Computed values

Calculations on GeMo31NO47 in P1 with r²SCAN+U yield an energy relative to the most stable decomposition products of 14 meV/atom.
With r²SCAN, we obtain for the B16MnRe7(10-10) surface in P-6m2 (NM calculation) a surface energy σ of 3.3 J m-2.
With r²SCAN, we obtain for ordered inverse spinel Mg2MnO4 a compression modulus of 168 GPa.
With HSE06, we obtain for NPW in Pnma a theoretical Eg of 0.7 eV.
With r²SCAN, we obtain for a neutral Ni-site vacancy (V_Ni) in Ni4Sb9Sn3 in Cm a change in total supercell magnetisation on introducing a vacancy of 0.00 μB.
Calculations on the AlCaLuO4(010) surface in Pnma with r²SCAN yield a surface energy σ of 1.4 J m-2.
Calculations on the (213) surface of FeIrAl2 in I4/mmm with r²SCAN yield an E_vac − EF of 4.5 eV.
Calculations on AlCu2 in I4/mmm with r²SCAN yield a calculated density of 6.95 g/cc, an energy relative to the most stable decomposition products of 11 meV/atom, a cohesive energy of the solid of 4.02 eV per atom and a N(EF) of 0.22 per eV per atom.
Calculations on MgIn2Al6As8Te in Cmc21 with r²SCAN yield a compression modulus of 66 GPa.
Calculations on Co24GaN6Zn7 in R-3m with r²SCAN yield a compression modulus of 207 GPa.
Calculations on Cr3O16Sb5 in Cc with r²SCAN+U yield a shear elastic modulus of 102 GPa and an E-modulus of 257 GPa.
With r²SCAN, we obtain for Mo2CoAs3 in Pnma a calculated density of 8.50 g/cc, an energy relative to the most stable decomposition products of 64 meV/atom, a cohesive energy of the solid of 4.32 eV per atom and a N(EF) of 0.45 per eV per atom.